Computed values

r2SCAN+rVV10 run on ScGe2SbTe5 in P3m1 finished: lattice parameter a = 4.205 Å, lattice parameter c = 17.07 Å, calculated density = 6.036 g/cm^3, average nearest-neighbor distance ⟨d_NN⟩ = 2.923 Å